Computed values

HISS + transition-state theory with r2SCAN prefactors run on oxygen vacancy in amorphous In–Ga–Zn–O (In:Ga:Zn = 2:1:2), 161-atom model no. 7 (remark: a learned potential made the glass; not checked against measurements) finished: log10 of the defect diffusion coefficient in cm²/s at 100 °C, with the Fermi level at the CBM and trapping at charge 0 = -25.0, log10 of the defect diffusion coefficient in cm²/s at 200 °C, with the Fermi level at the CBM and trapping at charge 0 = -19.6, log10 of the defect diffusion coefficient in cm²/s at 300 °C, with the Fermi level at the CBM and trapping at charge 0 = -16.2
r2SCAN + transition-state theory run on hydrogen interstitial (H_i) in amorphous In-Sn oxide with In:Sn = 9:1, 153-atom model no. 3 (remark: a learned potential made the glass; the activation energy is too high, to judge by measurements on In-Ga-Zn oxides) finished: log10 D (cm²/s) at 100 °C, q = +1 = -17.6, log10 D (cm²/s) at 200 °C, q = +1 = -14.0, log10 D (cm²/s) at 300 °C, q = +1 = -11.7, log10 D (cm²/s) at 400 °C, q = +1 = -10.1
HISS + transition-state theory with r2SCAN prefactors run on hydrogen interstitial (H_i) in amorphous In-Mg oxide with In:Mg = 5:1, 145-atom model no. 1 (remark: a learned potential made the glass; the activation energy is too high, to judge by measurements on In-Ga-Zn oxides) finished: log10 D (cm²/s) at 100 °C, q = +1 = -19.9, log10 D (cm²/s) at 200 °C, q = +1 = -16.0, log10 D (cm²/s) at 300 °C, q = +1 = -13.5, log10 D (cm²/s) at 400 °C, q = +1 = -11.8
HSE06 + transition-state theory with r2SCAN prefactors run on a-In-Ga-Zn-O (In:Ga:Zn = 1:1:4) containing an H_i defect, 156-atom model no. 4 (remark: a learned potential made the glass; the activation energy is too high, to judge by measurements) finished: log10 D (cm²/s) at 100 °C, q = +1 = -14.2, log10 D (cm²/s) at 200 °C, q = +1 = -11.6, log10 D (cm²/s) at 300 °C, q = +1 = -10.0
HSE06 + transition-state theory with r2SCAN prefactors run on a-In-Ga-Zn-O (In:Ga:Zn = 1:4:1) containing an H_i defect, average over samples (remark: a learned potential made the glass; the activation energy is too high, to judge by measurements) finished: log10 of the defect diffusion coefficient in cm²/s at 100 °C, with the Fermi level at the CBM and trapping at charge -1 = -19.7
HSE06 (relaxed in HSE06) + transition-state theory with r2SCAN prefactors run on interstitial H in amorphous Ga-Zn oxide (Ga:Zn = 1:1), 162-atom sample no. 5 (remark: a learned potential made the glass; the activation energy is too high, to judge by measurements) finished: log10 D (cm²/s) at 100 °C, q = +1 = -15.0, log10 D (cm²/s) at 200 °C, q = +1 = -12.2
HSE06 (relaxed in HSE06) + transition-state theory with r2SCAN prefactors run on oxygen vacancy in amorphous In–Zn–O (In:Zn = 1:3), average over samples (remark: a learned potential made the glass; not checked against measurements) finished: log10 of the defect diffusion coefficient in cm²/s at 100 °C, with the Fermi level at the CBM and trapping at charge 0 = -19.5, log10 of the defect diffusion coefficient in cm²/s at 200 °C, with the Fermi level at the CBM and trapping at charge 0 = -15.6, log10 of the defect diffusion coefficient in cm²/s at 300 °C, with the Fermi level at the CBM and trapping at charge 0 = -13.1, log10 of the defect diffusion coefficient in cm²/s at 400 °C, with the Fermi level at the CBM and trapping at charge 0 = -11.4